First-principles data

CaIn₂O₄ [Fd-3m, #227], Ca-site Pm, in the growth that favours it most by r2SCAN with HSE06 band edges (remark: further charges may be stable) → defect formation enthalpy with the Fermi energy at midgap -0.84 eV
Ba₃SiO₅ [I4/mcm, #140], H interstitial defect, in the growth that favours it most by r2SCAN with HSE06 band edges → defect formation enthalpy with the Fermi energy at midgap 0.98 eV
GaAlN2 [I-42d], Mn on Ga's site, in the growth that favours it most by r2SCAN with HSE06 band edges → defect formation enthalpy with the Fermi energy at midgap 1.44 eV
Bi₂Ge₃O₉ [P6₃/m, #176], Ge-site Sb, in the growth that favours it most by r2SCAN with HSE06 band edges → defect formation enthalpy with the Fermi energy at midgap 1.37 eV